Ag2Cr2O7 in C2/m
functional: DFT-r2SCAN
bulk modulus divided by modulus of rigidity: 3.35
speed of longitudinal sound waves: 4.05 km/s
transverse elastic wave velocity vt: 1.87 km/s
average sound velocity: 2.11 km/s
Debye temperature (ΘD): 258 K
κL,min: 0.73 W m⁻¹ K⁻¹

C4H11NO2 in P21/c
functional: r2SCAN+rVV10
bulk modulus divided by modulus of rigidity: 2.46
speed of longitudinal sound waves: 4.18 km/s
transverse elastic wave velocity vt: 2.15 km/s
average sound velocity: 2.41 km/s
Debye temperature (ΘD): 368 K
κL,min: 1.2 W m⁻¹ K⁻¹

Ba3Zn2Bi4 intermetallic in C2/m, No. 12
functional: r2SCAN+rVV10
remark: metallic, and in good metals electrons carry most of the heat
bulk modulus divided by modulus of rigidity: 1.76
speed of longitudinal sound waves: 2.82 km/s
transverse elastic wave velocity vt: 1.60 km/s
average sound velocity: 1.78 km/s
Debye temperature (ΘD): 163 K
κL,min: 0.31 W m⁻¹ K⁻¹

Y2Ba3H2O5 in Imm2, No. 44
functional: DFT-r2SCAN
bulk modulus divided by modulus of rigidity: 2.01
speed of longitudinal sound waves: 4.71 km/s
transverse elastic wave velocity vt: 2.57 km/s
average sound velocity: 2.87 km/s
Debye temperature (ΘD): 323 K
κL,min: 0.78 W m⁻¹ K⁻¹

Zr3Ta4 intermetallic in I4/mmm, No. 139
functional: DFT-r2SCAN
remark: metallic, and in good metals electrons carry most of the heat
bulk modulus divided by modulus of rigidity: 2.55
speed of longitudinal sound waves: 4.13 km/s
transverse elastic wave velocity vt: 2.09 km/s
average sound velocity: 2.35 km/s
Debye temperature (ΘD): 257 K
κL,min: 0.62 W m⁻¹ K⁻¹

scandium uranium sulfide (ScUS3) in Cmcm, No. 63
functional: DFT-r2SCAN
bulk modulus divided by modulus of rigidity: 1.80
speed of longitudinal sound waves: 4.97 km/s
transverse elastic wave velocity vt: 2.81 km/s
average sound velocity: 3.13 km/s
Debye temperature (ΘD): 336 K
κL,min: 0.77 W m⁻¹ K⁻¹

Mg5Pd4Zn4 intermetallic in I4/m, No. 87
functional: DFT-r2SCAN
remark: metallic, and in good metals electrons carry most of the heat
bulk modulus divided by modulus of rigidity: 3.75
speed of longitudinal sound waves: 4.34 km/s
transverse elastic wave velocity vt: 1.92 km/s
average sound velocity: 2.17 km/s
Debye temperature (ΘD): 253 K
κL,min: 0.70 W m⁻¹ K⁻¹

scandium hafnium tungsten oxide (ScHfWO6) in P42nm, No. 102
functional: r2SCAN+U
bulk modulus divided by modulus of rigidity: 2.20
speed of longitudinal sound waves: 6.77 km/s
transverse elastic wave velocity vt: 3.60 km/s
average sound velocity: 4.02 km/s
Debye temperature (ΘD): 523 K
κL,min: 1.5 W m⁻¹ K⁻¹

Sr3Ca12Al intermetallic in P4/mmm, No. 123
functional: DFT-r2SCAN
remark: metallic, and in good metals electrons carry most of the heat
bulk modulus divided by modulus of rigidity: 1.74
speed of longitudinal sound waves: 4.05 km/s
transverse elastic wave velocity vt: 2.31 km/s
average sound velocity: 2.57 km/s
Debye temperature (ΘD): 219 K
κL,min: 0.40 W m⁻¹ K⁻¹

CsTmCoS3 in Cmcm
functional: r2SCAN+rVV10
bulk modulus divided by modulus of rigidity: 1.56
speed of longitudinal sound waves: 3.67 km/s
transverse elastic wave velocity vt: 2.16 km/s
average sound velocity: 2.39 km/s
Debye temperature (ΘD): 241 K
κL,min: 0.51 W m⁻¹ K⁻¹

Ca2B2O5 (dicalcium diborate) in P21/c, No. 14
functional: DFT-r2SCAN
bulk modulus divided by modulus of rigidity: 2.26
speed of longitudinal sound waves: 7.20 km/s
transverse elastic wave velocity vt: 3.80 km/s
average sound velocity: 4.25 km/s
Debye temperature (ΘD): 555 K
κL,min: 1.6 W m⁻¹ K⁻¹

β-germanium(IV) selenide in P21/c, No. 14
functional: r2SCAN+rVV10
bulk modulus divided by modulus of rigidity: 1.47
speed of longitudinal sound waves: 2.50 km/s
transverse elastic wave velocity vt: 1.49 km/s
average sound velocity: 1.65 km/s
Debye temperature (ΘD): 159 K
κL,min: 0.32 W m⁻¹ K⁻¹

NaGaO2 (sodium metagallate) in R-3m, No. 166
functional: DFT-r2SCAN
bulk modulus divided by modulus of rigidity: 1.62
speed of longitudinal sound waves: 7.01 km/s
transverse elastic wave velocity vt: 4.08 km/s
average sound velocity: 4.53 km/s
Debye temperature (ΘD): 621 K
κL,min: 1.8 W m⁻¹ K⁻¹

Mg6PdCu intermetallic in I4/mmm, No. 139
functional: DFT-r2SCAN
remark: metallic, and in good metals electrons carry most of the heat
bulk modulus divided by modulus of rigidity: 1.73
speed of longitudinal sound waves: 5.23 km/s
transverse elastic wave velocity vt: 2.99 km/s
average sound velocity: 3.32 km/s
Debye temperature (ΘD): 372 K
κL,min: 0.88 W m⁻¹ K⁻¹

barium gallium bismuth oxide (Ba2GaBiO) in P21/m, No. 11
functional: r2SCAN+rVV10
bulk modulus divided by modulus of rigidity: 1.80
speed of longitudinal sound waves: 3.20 km/s
transverse elastic wave velocity vt: 1.81 km/s
average sound velocity: 2.01 km/s
Debye temperature (ΘD): 191 K
κL,min: 0.39 W m⁻¹ K⁻¹

Zr5GaSn3 intermetallic in P63/mcm, No. 193
functional: DFT-r2SCAN
remark: metallic, and in good metals electrons carry most of the heat
bulk modulus divided by modulus of rigidity: 1.53
speed of longitudinal sound waves: 5.33 km/s
transverse elastic wave velocity vt: 3.15 km/s
average sound velocity: 3.49 km/s
Debye temperature (ΘD): 374 K
κL,min: 0.84 W m⁻¹ K⁻¹

Nb6MnFe in I4/mmm
functional: DFT-r2SCAN
remark: metallic, and in good metals electrons carry most of the heat
bulk modulus divided by modulus of rigidity: 4.02
speed of longitudinal sound waves: 4.77 km/s
transverse elastic wave velocity vt: 2.06 km/s
average sound velocity: 2.33 km/s
Debye temperature (ΘD): 271 K
κL,min: 0.76 W m⁻¹ K⁻¹

Y4PdAl3 intermetallic in P4/mmm, No. 123
functional: DFT-r2SCAN
remark: metallic, and in good metals electrons carry most of the heat
bulk modulus divided by modulus of rigidity: 2.04
speed of longitudinal sound waves: 4.92 km/s
transverse elastic wave velocity vt: 2.68 km/s
average sound velocity: 2.99 km/s
Debye temperature (ΘD): 313 K
κL,min: 0.71 W m⁻¹ K⁻¹

FeCo4Al in C2/m
functional: DFT-r2SCAN
remark: metallic, and in good metals electrons carry most of the heat
bulk modulus divided by modulus of rigidity: 1.76
speed of longitudinal sound waves: 6.40 km/s
transverse elastic wave velocity vt: 3.64 km/s
average sound velocity: 4.05 km/s
Debye temperature (ΘD): 535 K
κL,min: 1.5 W m⁻¹ K⁻¹

Ba2MnSnO6 in Fm-3m
functional: r2SCAN+U
bulk modulus divided by modulus of rigidity: 1.47
speed of longitudinal sound waves: 6.67 km/s
transverse elastic wave velocity vt: 3.98 km/s
average sound velocity: 4.40 km/s
Debye temperature (ΘD): 558 K
κL,min: 1.5 W m⁻¹ K⁻¹

magnesium zinc oxide (MgZn7O8) in P3m1, No. 156
functional: DFT-r2SCAN
bulk modulus divided by modulus of rigidity: 3.41
speed of longitudinal sound waves: 6.17 km/s
transverse elastic wave velocity vt: 2.83 km/s
average sound velocity: 3.19 km/s
Debye temperature (ΘD): 417 K
κL,min: 1.3 W m⁻¹ K⁻¹

hafnium titanium vanadium germanide (HfTiV2Ge2) in I4mm, No. 107
functional: DFT-r2SCAN
remark: metallic, and in good metals electrons carry most of the heat
bulk modulus divided by modulus of rigidity: 1.83
speed of longitudinal sound waves: 5.44 km/s
transverse elastic wave velocity vt: 3.06 km/s
average sound velocity: 3.40 km/s
Debye temperature (ΘD): 403 K
κL,min: 1.0 W m⁻¹ K⁻¹

yttrium titanium oxide (Y2Ti4O11) in C2/c, No. 15
functional: DFT-r2SCAN
bulk modulus divided by modulus of rigidity: 2.24
speed of longitudinal sound waves: 7.15 km/s
transverse elastic wave velocity vt: 3.79 km/s
average sound velocity: 4.23 km/s
Debye temperature (ΘD): 556 K
κL,min: 1.6 W m⁻¹ K⁻¹

ternary skutterudite Ge3Ir2S3
functional: DFT-r2SCAN
bulk modulus divided by modulus of rigidity: 1.53
speed of longitudinal sound waves: 5.59 km/s
transverse elastic wave velocity vt: 3.30 km/s
average sound velocity: 3.66 km/s
Debye temperature (ΘD): 415 K
κL,min: 0.98 W m⁻¹ K⁻¹